Computed values

According to MACE-MPA-0 (machine-learned potential), the (11-20) face of LaAuO (space group R-3m) (6.1 Å slab) has a specific surface energy of 0.7 J/m². According to HSE06, the (10-11) face of PtCu6 (space group R-3m) (6.9 Å slab) (remark: doubtful: it includes the strain energy of another functional's geometry) has a specific surface energy of 1.5 J/m². According to PET-OMAD-S (machine-learned potential), the (110) face of RhPt2Al3 (space group P4/mmm) (4.1 Å slab) has a specific surface energy of 1.7 J/m². According to r2SCAN, the (100) surface of SrHfPt (space group P4/nmm) (11.7 Å film) has a specific surface energy of 1.2 J/m². At the r2SCAN level, the (110) face of Sc4Pd5Ag (space group P4/mmm) (9.3 Å slab) shows a specific surface energy of 1.2 J/m². At the LDA level, the (100) surface of KLi2F3 (space group I4/mmm) (9.4 Å film) (remark: doubtful: it includes the strain energy of another functional's geometry) shows a specific surface energy of 0.6 J/m². According to r2SCAN+D3(BJ), the (11-20) face of Nb4ZnSnC2 (space group P-6m2) (4.8 Å slab) has a specific surface energy of 2.5 J/m². According to SevenNet-0+D3(BJ) (machine-learned potential), the (11-20) surface of Ta3VN4 (space group P-6m2) (4.3 Å film) has a specific surface energy of 2.8 J/m². According to r2SCAN, the (10-10) face of La2Sc (space group R32) (3.6 Å slab) has a specific surface energy of 1.0 J/m². According to HSE06, the (100) face of MoAl (space group P4/nmm) (4.8 Å slab) (remark: doubtful: it includes the strain energy of another functional's geometry) has a specific surface energy of 2.9 J/m². At the WC level, the (100) face of LaRu2Ge2 (space group I4/mmm) (6.4 Å slab) (remark: doubtful: it includes the strain energy of another functional's geometry) shows a specific surface energy of 2.0 J/m². According to SevenNet-0 (machine-learned potential), the (11-20) face of Ba2AuCu (space group R3m) (4.5 Å slab) has a specific surface energy of 0.3 J/m². According to PET-OMat-S (machine-learned potential), the (100) surface of YCoSi (space group P4/nmm) (9.8 Å film) has a specific surface energy of 1.4 J/m². At the r2SCAN+D3(BJ) level, the (10-10) surface of Zr6AlAs2 (space group P-62m) (19.0 Å film) shows a specific surface energy of 2.1 J/m². According to LDA, the (010) surface of alpha-RuP4 (space group P21/c) (11.6 Å film) (remark: doubtful: it includes the strain energy of another functional's geometry) has a specific surface energy of 2.2 J/m². At the SOGGA level, the (010) face of Sc3GeTe2 (space group C2/c) (18.1 Å slab) (remark: doubtful: it includes the strain energy of another functional's geometry) shows a specific surface energy of 1.5 J/m². According to HSE06, the (100) face of BaAu2InBi (space group I-4m2) (7.0 Å slab) (remark: doubtful: it includes the strain energy of another functional's geometry) has a specific surface energy of 0.6 J/m². According to r2SCAN, the (11-20) surface of Ta2V2CN3 (space group P3m1) (6.2 Å film) has a specific surface energy of 1.5 J/m². According to EAM (force field), the (100) face of ZrNi2Al5 (space group I4/mmm) (10.0 Å slab) has a specific surface energy of 1.1 J/m². According to LDA, the (100) face of NaAlI4 (space group I-4) (7.1 Å slab) (remark: doubtful: it includes the strain energy of another functional's geometry) has a specific surface energy of 0.0 J/m². At the r2SCAN level, the (001) surface of Ca2ScO3 (space group Immm) (19.7 Å film) shows a specific surface energy of 0.8 J/m². According to BLYP, the (110) face of Nb2WCrC2 (space group P4mm) (4.4 Å slab) (remark: doubtful: it includes the strain energy of another functional's geometry) has a specific surface energy of 1.8 J/m². At the PET-OMAD-S+D3(BJ) (machine-learned potential) level, the (100) face of ordered Cd0.5Zn0.5S (space group Pna21) (10.2 Å slab) shows a specific surface energy of 0.7 J/m². At the r2SCAN level, the (010) face of PdIn2 (space group Fddd) (7.4 Å slab) shows a specific surface energy of 0.8 J/m².